Formula  Symmetry  System  Theory  Result
NbW3S3Se5  Cm  uniaxially strained by -0.5% along [001]  PBE+D3(BJ)  lattice constant a 25.59 Å; lattice constant b 3.271 Å; lattice constant c 5.628 Å; density 8.193 g/cm³; mean distance to the nearest neighbour 2.468 Å; shortest distance from S to its first shell of neighbours 2.408 Å
RbAgIn2Br8  P-1  at 4 GPa  r2SCAN meta-GGA  lattice constant a 6.723 Å; lattice constant b 7.133 Å; lattice constant c 7.072 Å; density 5.290 g/cm³; mean distance to the nearest neighbour 2.664 Å; shortest distance from In to its first shell of neighbours 2.530 Å
HfZr2NbO8 (hafnium zirconium niobium oxide)  P-4m2  (110) in-plane biaxial strain of +3%  DFT (PBEsol)  lattice constant a 3.593 Å; lattice constant c 10.53 Å; density 7.117 g/cm³; mean distance to the nearest neighbour 2.056 Å; shortest distance from Zr to its first shell of neighbours 2.065 Å; longest distance from Zr to its first shell of neighbours 2.068 Å
TiTaSi2 (titanium tantalum silicide)  P-6m2  uniaxially strained by -1.2% along [001]  DFT (PBEsol)  lattice constant a 2.886 Å; lattice constant c 8.263 Å; density 7.837 g/cm³; mean distance to the nearest neighbour 2.647 Å; shortest distance from Ti to its first shell of neighbours 2.634 Å; longest distance from Ti to its first shell of neighbours 2.945 Å